{"compound": "dissociation of protonated C5H9NO4 in water (C5H10NO4⁺ ⇌ C5H9NO4 + H⁺)", "system": "ligand, in any protonation state: L-glutamate", "method": "ωB97M-V/SMD//B3LYP-D4 with no outer waters and a literature proton hydration energy", "remark": "this method missed its lab check; the method's mean absolute error on like measurements is 3.0 log units", "−log K_a at 25 °C": 0.5, "Δ_rG° at 25 °C [kJ mol⁻¹]": 3.1}
{"compound": "dissociation step [Fe(OH)2(H2O)4]⁺ = [Fe(OH)3(H2O)3] + H⁺ (aqueous)", "method": "PBE0-D3(BJ)/SMD//B3LYP-D4 with 12 explicit outer waters", "remark": "the same calculation in ωB97M-V/SMD missed its lab check; the method's mean absolute error on like measurements is 2.2 log units", "−log K_a at 25 °C": 5.9}
{"compound": "protolytic equilibrium [MoO2(H3SiO4)2(H2O)2] ⇌ H⁺ + [MoO2(H3SiO4)2(OH)]⁻ + H2O in aqueous medium", "system": "ligand, in any protonation state: silicate", "method": "ωB97M-V/SMD//B3LYP-D4 with 12 explicit outer waters", "remark": "this method missed its lab check; the method's mean absolute error on like measurements is 1.6 log units", "−log K_a at 25 °C": 5.6, "Δ_rG° at 25 °C [kJ mol⁻¹]": 32.0}
{"compound": "the aqueous equilibrium [SiF3(OH)(H2O)2] ⇌ [SiF3(OH)2]⁻ + H2O + H⁺", "method": "ωB97M-V/SMD//B3LYP-D4 with 12 explicit outer waters", "remark": "this method missed its lab check; the method's mean absolute error on like measurements is 1.6 log units", "−log K_a at 25 °C": 0.6, "Δ_rG° at 25 °C [kJ mol⁻¹]": 3.5}
{"compound": "the aqueous equilibrium [La(H2PO4)(H2O)8]²⁺ ⇌ [La(HPO4)(H2O)7]⁺ + H2O + H⁺", "system": "ligand, in any protonation state: phosphate", "method": "r2SCAN-D4/SMD//B3LYP-D4 with 12 explicit outer waters", "remark": "the same calculation in ωB97M-V/SMD missed its lab check; the method's mean absolute error on like measurements is 2.6 log units", "−log K_a at 25 °C": 1.4}
{"compound": "aqueous acid–base equilibrium [GeF(OH)3(H2O)] ⇌ H⁺ + [GeF(OH)4]⁻", "method": "LC-ωPBE-D3(BJ)/SMD//B3LYP-D4 with no outer waters and a literature proton hydration energy", "remark": "the same calculation in ωB97M-V/SMD missed its lab check; the method's mean absolute error on like measurements is 4.1 log units", "−log K_a at 25 °C": 5.3}
{"compound": "ionization equilibrium [MoO2(OH)(H2O)3]⁺ ⇌ H⁺ + [MoO2(OH)2(H2O)] + H2O in aqueous media", "method": "ωB97M-V/SMD//B3LYP-D4 with 12 explicit outer waters", "remark": "this method missed its lab check; the method's mean absolute error on like measurements is 1.6 log units", "−log K_a at 25 °C": 4.0, "Δ_rG° at 25 °C [kJ mol⁻¹]": 22.8}
{"compound": "aqueous acid–base equilibrium [Ge(C2H4NO2)(OH)3(H2O)] ⇌ H⁺ + [Ge(C2H4NO2)(OH)4]⁻", "system": "ligand, in any protonation state: glycinate", "method": "r2SCAN-D4/SMD//B3LYP-D4 with 12 explicit outer waters", "remark": "the same calculation in ωB97M-V/SMD missed its lab check; the method's mean absolute error on like measurements is 2.6 log units", "−log K_a at 25 °C": 2.4}
{"compound": "dissociation of protonated C6H5N3 in water (C6H6N3⁺ ⇌ C6H5N3 + H⁺)", "system": "ligand, in any protonation state: benzotriazole", "method": "r2SCAN-D4/SMD//B3LYP-D4 with no outer waters and a literature proton hydration energy", "remark": "the same calculation in ωB97M-V/SMD missed its lab check; the method's mean absolute error on like measurements is 3.4 log units", "−log K_a at 25 °C": -1.7}
{"compound": "acid dissociation equilibrium C7H6N2 ⇌ H⁺ + C7H5N2⁻ in aqueous solution", "system": "ligand, in any protonation state: benzimidazole", "method": "ωB97M-V/SMD//B3LYP-D4 with 12 explicit outer waters", "remark": "the method's mean absolute error on like measurements is 1.1 log units", "−log K_a at 25 °C": 13.0, "Δ_rG° at 25 °C [kJ mol⁻¹]": 73.9}
{"compound": "the aqueous equilibrium [Sb(H2PO4)(OH)2(H2O)2] ⇌ [Sb(HPO4)(OH)2(H2O)]⁻ + H2O + H⁺", "system": "ligand, in any protonation state: phosphate", "method": "ωB97M-V/SMD//B3LYP-D4 with 12 explicit outer waters", "remark": "this method missed its lab check; the method's mean absolute error on like measurements is 1.6 log units", "−log K_a at 25 °C": 0.7, "Δ_rG° at 25 °C [kJ mol⁻¹]": 4.1}
{"compound": "dissociation of [PdCl3(H2O)]⁻ into [PdCl3(OH)]²⁻ and H⁺ in water", "method": "ωB97M-V/C-PCM//B3LYP-D4 with no outer waters and a literature proton hydration energy", "remark": "the same calculation in ωB97M-V/SMD missed its lab check", "−log K_a at 25 °C": 9.6}
{"compound": "dissociation of [In(NH3)(H2O)5]³⁺ into [In(NH3)(OH)(H2O)4]²⁺ and H⁺ in water", "method": "PBE0-D3(BJ)/SMD//B3LYP-D4 with no outer waters and a literature proton hydration energy", "remark": "the same calculation in ωB97M-V/SMD missed its lab check; the method's mean absolute error on like measurements is 4.1 log units", "−log K_a at 25 °C": 1.6}
{"compound": "acid dissociation equilibrium C4H7NO4 ⇌ H⁺ + C4H6NO4⁻ in aqueous solution", "system": "ligand, in any protonation state: iminodiacetate", "method": "r2SCAN-D4/SMD//B3LYP-D4 with 12 explicit outer waters", "remark": "the method's mean absolute error on like measurements is 2.0 log units", "−log K_a at 25 °C": 3.4}
{"compound": "aqueous acid–base equilibrium [GaF3(H2O)3] ⇌ H⁺ + [GaF3(OH)(H2O)2]⁻", "method": "LC-ωPBE-D3(BJ)/SMD//B3LYP-D4 with no outer waters and a literature proton hydration energy", "remark": "the same calculation in ωB97M-V/SMD missed its lab check; the method's mean absolute error on like measurements is 4.1 log units", "−log K_a at 25 °C": 8.6}
{"compound": "acid dissociation equilibrium C3H7NO3 ⇌ H⁺ + C3H6NO3⁻ in aqueous solution", "system": "ligand, in any protonation state: L-serinate", "method": "ωB97M-V/SMD//B3LYP-D4 with no outer waters and a literature proton hydration energy", "remark": "this method missed its lab check; the method's mean absolute error on like measurements is 3.0 log units", "−log K_a at 25 °C": 9.0, "Δ_rG° at 25 °C [kJ mol⁻¹]": 51.2}